Simulation summary

When the In4Ba3O9(01-15) surface (space group R32) is calculated with r²SCAN+rVV10, the surface energy γ is 1.2 J m⁻². When a (4-3-11)-oriented surface of S (sulphur) (space group R-3) is calculated with r²SCAN+rVV10, the surface energy γ is 0.2 J m⁻². When the alpha-germanium monotelluride(0001) surface (space group R3m) is calculated with r²SCAN+D4 (remark: may be polar), the surface energy γ is 0.3 J m⁻². We ran r²SCAN+U on the Ni4ZnO5(101) surface (space group C2/m) and found that its surface energy γ is 1.1 J m⁻². We ran r2SCAN on the (114) surface of Sr2YTaO6 (space group I4/m) and found that its surface energy γ is 1.4 J m⁻². We ran r2SCAN on the orthorhombic AIS(210) surface and found that its surface energy γ is 0.5 J m⁻². We ran r2SCAN on the (01-12) surface of CoSnF6 (space group R-3) and found that its surface energy γ is 0.4 J m⁻². When the (001) surface of Cd11In (space group I41/amd) is calculated with r2SCAN, the surface energy γ is 0.5 J m⁻². We ran r2SCAN on the InPdY(10-11) surface (space group P-62m) and found that its surface energy γ is 1.3 J m⁻². When the Nb4LaNaO12(001) surface (space group I4/mmm) is calculated with r²SCAN+rVV10, the surface energy γ is 1.1 J m⁻². When the (110) surface of Li4Ba3As4 (space group Immm) is calculated with r²SCAN+rVV10, the surface energy γ is 0.7 J m⁻². We ran r²SCAN+rVV10 on the TiSBr(013) surface (space group Pmmn) and found that its surface energy γ is 0.3 J m⁻². When the ordered GeTe0.75Se0.25(11-20) surface (space group R3m) is calculated with r²SCAN+rVV10, the surface energy γ is 0.4 J m⁻². When the Ga3O3N(11-20) surface (space group R-3m) is calculated with r²SCAN+rVV10, the surface energy γ is 2.0 J m⁻². We ran r²SCAN+rVV10 on the (01-1) surface of Hg8Bi (space group P-1) and found that its surface energy γ is 0.5 J m⁻². We ran r2SCAN on the HfMgN2(001) surface (space group I41/amd) and found that its surface energy γ is 1.4 J m⁻².